crystal & symmetry & method & MAE per unit volume [MJ/m³] & magnetocrystalline anisotropy energy [meV per magnetic atom] \\
\hline
rhombohedral intermetallic Fe$_3$Co$_2$Ga$_3$ & R3m, no. 160 & r2SCAN with spin–orbit coupling & 0.033 & 0.0040 \\
orthorhombic intermetallic Cr$_2$FeIr & Immm, no. 71 & r2SCAN with spin–orbit coupling & 4.43 & 0.49 \\